First-principles data

Within r²SCAN-L, a neutral iridium vacancy defect in tetragonal V-Ir-Co compound VIr2Co (#123) (32-atom supercell, referenced to the pure elements) (remark: doubtful: it includes the strain energy of another functional's geometry) is found to have a formation energy of 2.68 eV. A neutral Fe-on-Mn antisite in MnFeCo2 (I-4m2) (32-atom cell, from the pure elements) was studied in PBEsol (remark: doubtful), where its formation energy equals 0.29 eV. Within r2SCAN, a neutral Sc vacancy (next to 3 Ga and 4 Pd) in Sc4PdGa3 (Pmm2) (32-atom cell, from the pure elements) is found to have a formation energy of 3.21 eV. Within r²SCAN+D3(BJ), a neutral Ru-on-Sr antisite in Sr2ScRuO6 (R-3) (30-atom cell, from the pure elements) (remark: not the ground state; doubtful: it includes the strain energy of another functional's geometry) is found to have a formation energy of 7.87 eV. Within PBEsol, neutral phosphorus on the platinum site (11-fold site) in tetragonal Pt5CdP (platinum cadmium phosphide) (#123) (28-atom supercell, referenced to the pure elements) is found to have a formation energy of 0.75 eV. Within BEEF-vdW, a neutral oxygen vacancy defect in orthorhombic Fe2Zn2OTe3 (#17) (32-atom supercell, referenced to the pure elements) (remark: doubtful: it includes the strain energy of another functional's geometry) is found to have a formation energy of 2.34 eV. Within AM05, a neutral antimony vacancy defect in tetragonal LiMnSb (lithium manganese antimonide) (#129) (24-atom supercell, referenced to the pure elements) (remark: doubtful: it includes the strain energy of another functional's geometry) is found to have a formation energy of 3.56 eV. The neutral zinc self-interstitial in rhombohedral Be2Zn5S4Se3 (#160) (56-atom supercell, referenced to the pure elements) was studied in r2SCAN, where its formation energy equals 4.07 eV. Within r²SCAN+rVV10, a neutral In vacancy (site 2 of 4) in In8P5As2Sb (Amm2) (32-atom cell, from the pure elements) (remark: doubtful) is found to have a formation energy of 2.61 eV. Within PBEsol, a neutral Co vacancy in BaFeCoP2 (I-4m2) (25-atom cell, from the pure elements) is found to have a formation energy of 2.04 eV. A neutral Nb vacancy in ZrTiNbN3 (I4mm) (30-atom cell, from the pure elements) was studied in r2SCAN (remark: doubtful), where its formation energy equals 0.58 eV. A neutral N vacancy (site 2 of 4) in Ga3AlN2Sb2 (P1) (32-atom cell, from the pure elements) was studied in r²SCAN+D3(BJ)-ATM (remark: doubtful: it includes the strain energy of another functional's geometry), where its formation energy equals 1.89 eV. Within HSE06, a neutral tantalum vacancy defect (next to 8 Ta) in tetragonal ordered TiTa2.5Nb0.5 (#139) (32-atom supercell, referenced to the pure elements) (remark: doubtful: it includes the strain energy of another functional's geometry) is found to have a formation energy of 2.50 eV. The neutral boron self-interstitial in cubic NaSr4B3N6 (#229) (28-atom supercell, referenced to the pure elements) was studied in PET-OMat-S (machine-learned potential), where its formation energy equals 3.13 eV. Neutral arsenic on the aluminum site (site 5 of 6) in monoclinic Al6AsSb5 (#8) (48-atom supercell, referenced to the pure elements) was studied in r2SCAN, where its formation energy equals 1.76 eV. Within PBEsol, a neutral oxygen vacancy defect (next to 1 Mo and 1 Ti) in trigonal Ba3Ti2MoO9 (barium titanium molybdenum oxide) (#164) (30-atom supercell, referenced to the pure elements) is found to have a formation energy of 5.82 eV. Within HSE06, neutral aluminum on the antimony site (site 3 of 4) in trigonal In2AlAsSb2 (#156) (36-atom supercell, referenced to the pure elements) (remark: doubtful: it includes the strain energy of another functional's geometry) is found to have a formation energy of 2.69 eV. Within PBEsol, a neutral cobalt vacancy defect (next to 11 Co and 1 Cu) in tetragonal Co-Cu compound Co8Cu (#139) (Cu-rich limit, 27-atom supercell) is found to have a formation energy of 1.93 eV. Within r2SCAN, a neutral oxygen vacancy defect in trigonal CsGeO6I (#149) (27-atom supercell, referenced to the pure elements) is found to have a formation energy of 1.60 eV. Within N12, a neutral Ce vacancy in CeCo3B2 (P6/mmm) (36-atom cell, from the pure elements) (remark: doubtful: it includes the strain energy of another functional's geometry) is found to have a formation energy of 3.59 eV. A neutral gallium vacancy defect (14-fold site) in tetragonal Ru-Rh-Ga compound RuRh2Ga3 (#123) (24-atom supercell, referenced to the pure elements) was studied in TM (remark: doubtful: it includes the strain energy of another functional's geometry), where its formation energy equals 3.20 eV. A neutral Np vacancy in NpAl3 (Pm-3m) (32-atom cell, Al-rich) was studied in PBEsol, where its formation energy equals 1.95 eV. Within PBEsol, the neutral lanthanum self-interstitial in trigonal La3FeGa3Ge2 (lanthanum iron gallium germanide) (#157) (27-atom supercell, referenced to the pure elements) (remark: doubtful: the cells may be in different spin or electronic states, so their differences needn't come from the stated change) is found to have a formation energy of 2.18 eV. Within PBEsol, a neutral arsenic vacancy defect (site 1 of 2) in orthorhombic ordered NbAs0.375P0.625 (#35) (32-atom supercell, referenced to the pure elements) is found to have a formation energy of 3.82 eV.